Calculated properties

When Ag2S6SnV3 [P-62m] is calculated with r2SCAN meta-GGA, the average Bader volume of Ag is 21.3 Å3, the average Bader volume of Sn is 25.1 Å3, the average Bader volume of V is 8.9 Å3 and the average Bader volume of S is 19.6 Å3.
We ran r2SCAN meta-GGA on Sc8CP3Te3 [R-3m] and found that its V/N is 22 A^3/atom.
When Pd5Sn [Cmme] is calculated with r2SCAN meta-GGA, the elastic constant C44 is 78.1 GPa, the elastic constant C55 is 30.7 GPa and the elastic constant C66 is 78.2 GPa.
We ran r2SCAN meta-GGA on Ga6Sr5 [Cmmm] and found that its bulk modulus B_0 is 35 GPa.
When Mg3ZnSn3 [Cmmm] is calculated with r2SCAN meta-GGA, the interband imaginary permittivity ε″ at 3 eV is 9.2 and the interband imaginary permittivity ε″ at 5 eV is 3.3.
When ScNiAs2 [I4/mmm] is calculated with r2SCAN meta-GGA, the average Bader volume of Sc is 11.0 Å3, the average Bader volume of Ni is 12.2 Å3 and the average Bader volume of As is 21.3 Å3.
When S4SrTaTl [P2_1/m] is calculated with r2SCAN+rVV10 shifted to the HSE06 gap, the static refractive index n(0) is 2.33, the high-frequency dielectric constant is 5.45, the real part of the complex refractive index at 589 nm is 2.47, the Δn (long-wavelength limit) is 0.022, the refractive-index anisotropy at 589 nm is 0.015 and the ν_d is 13.
We ran r2SCAN meta-GGA on Ag3La4Rh [P4/mmm] and found that its enthalpy of formation is -0.4 eV atom⁻¹.
When YAg2Zn9 [R-3m] is calculated with r2SCAN meta-GGA, the density of states at the Fermi energy is 0.20 per eV per atom.
When CoTaTe2 [P2_1/c] is calculated with r2SCAN+rVV10, the elastic constant C44 is 41.5 GPa, the elastic constant C55 is 34.6 GPa, the elastic constant C66 is 10.4 GPa, the elastic constant C15 is -12.1 GPa, the elastic constant C25 is -6.4 GPa and the elastic constant C35 is -37.5 GPa.
We ran r2SCAN+rVV10 shifted to the HSE06 gap on Cl8H2PaRb [P-1] and found that its static refractive index n(0) is 1.75, its high-frequency dielectric constant is 3.05, its real part of the complex refractive index at 589 nm is 1.78, its Δn (long-wavelength limit) is 0.064, its refractive-index anisotropy at 589 nm is 0.067 and its ν_d is 29.
When F4MnSr [Cmc2_1] is calculated with r2SCAN+U, the zz component of the Sr electric-field-gradient tensor in its principal axis system is 8.21 ×10²¹ V/m², the EFG asymmetry (Sr) is 0.15, the modulus of the strontium nuclear quadrupole coupling e²Qq/h is 60.5 MHz, the highest NQR transition frequency for Sr is 10.1 MHz, the zz component of the Mn electric-field-gradient tensor in its principal axis system is 2.21 ×10²¹ V/m² and the EFG asymmetry (Mn) is 0.14.